Computed values

1. AsMn4S3Tl (space group Amm2, No. 38): r2SCAN meta-GGA magnetic moment per atom 0.00 μ_B/atom
2. AlBeNaP2 (space group P3m1, No. 156): HSE06 hybrid DFT magnetic moment per atom 0.00 μ_B/atom
3. H2SSi (space group C2/m, No. 12): r²SCAN+D4 magnetic moment per atom 0.00 μ_B/atom
4. BF5H3P (space group P-1, No. 2): r²SCAN+D4 magnetic moment per atom 0.00 μ_B/atom